{"formula": "MgBa2TeO6", "sg": "Fm-3m", "xc": "r2SCAN meta-GGA", "shear elastic modulus [GPa]": 80, "Young's modulus [GPa]": 198}
{"formula": "SnCrS3", "sg": "R-3", "xc": "r2SCAN+rVV10", "remark": "the magnetic order is undecided", "magnetic moment per atom [μ_B/atom]": 0.00}
{"formula": "CdAg2SiTeSe3", "sg": "Cm", "case": "neutral Ag monovacancy (V_{Ag})", "xc": "r2SCAN+rVV10", "vacancy-induced change in total magnetic moment [Bohr magnetons]": 0.00}
{"formula": "SrPd5", "sg": "P6/mmm", "case": "(21-30) surface", "xc": "r2SCAN meta-GGA", "surface energy γ [J/m^2]": 1.39}